Li$_7$O$_2$Cl$_3$ (space group I4/mmm, #139), at a pressure of 6 GPa by AM05 => orientationally averaged electronic relative permittivity ε$_r$,∞ 3.222, mean long-wavelength refractive index 1.795, refractive index difference n$_e$ − n$_o$ -0.004
SrPb$_2$O$_2$I$_2$ (space group C2/m, #12) by DFT (r2SCAN) => orientationally averaged electronic relative permittivity ε$_r$,∞ 4.827, mean long-wavelength refractive index 2.197
CaAg$_2$SiSeS$_3$ (space group P1, #1) by DFT-PBEsol (remark: doubtful) => orientationally averaged electronic relative permittivity ε$_r$,∞ 7.609, mean long-wavelength refractive index 2.759
clinoenstatite-type MgGeO$_3$ by DFT (r2SCAN) => orientationally averaged electronic relative permittivity ε$_r$,∞ 3.167, mean long-wavelength refractive index 1.780 [experiment: MgGeO3 (phase not stated): refractive index 1.741 (at 589 nm, least principal value)]